{"compound": "vitreous HfSiO4", "system": "reaction Hf-O + CH3OH → Hf-OCH3 + H-O of one molecule with one Hf-O bond, cleavage of one 2 Å bond chosen for a low-lying transition state, between an attacked Hf bonded to 6 O and a leaving O bonded to 1 Si and 1 Hf with a bond angle of 164°", "method": "r²SCAN on r²SCAN+rVV10 geometries", "remark": "the same calculation in r2SCAN+rVV10 missed its lab check on reaction energies; a learned potential made the glass; other bonds change too; the search is unsure in glasses with a metal", "ΔE_rxn (vs. free molecule + empty glass, negative = favourable) [eV]": -0.62}
{"compound": "amorphous gallium zinc oxide with an atomic Ga:Zn ratio of 1:5", "system": "Zn atom (bonded to 3 O; to 4 O without the defect; 1.65 Å from the defect) at an O vacancy (charge 0; the missing O was bonded to 1 Ga and 2 Zn; nearest metals Zn at 1.6 Å, Zn at 1.6 Å, Ga at 1.6 Å, Zn at 3.2 Å and Zn at 3.4 Å)", "method": "r²SCAN", "remark": "not checked against measurements; a learned potential made the glass; with the core hole its sign may differ", "Zn 1s binding energy shift without final-state effects, relative to the Zn average in the defect-free film [eV]": 1.04, "initial-state Zn 1s core-level binding energy shift relative to the same atom in the defect-free structure [eV]": 0.59}
{"compound": "2H-WSe2 (P63/mmc) with Cl on 2.08% of the Se sites (6.7×10²⁰ cm⁻³)", "system": "bulk layered crystal, periodic array of neutral dopants, at the undoped r2SCAN+rVV10 lattice, no spin-orbit coupling", "method": "r²SCAN on r²SCAN+rVV10 geometries", "remark": "not checked against measurements", "conduction valley energy at k = K + 0.25(H − K) relative to the CBM in the undoped host [eV]": 0.255, "doping-induced change in the energy of the conduction valley at 0.25 of the way along K→H relative to the CBM [eV]": 0.053, "K valley depth below the valence band maximum (undoped host) [eV]": 0.225, "doping-induced change in the K valence valley depth beneath the valence band top [eV]": -0.001}
{"compound": "gas-phase dissociative electron attachment e⁻ + CuCp(CO) → Cu(CO) + Cp⁻", "method": "CCSD(T)//ωB97X-D3(BJ)", "remark": "not checked against measurements", "reaction threshold energy from thermochemistry at 0 K [eV]": 2.49}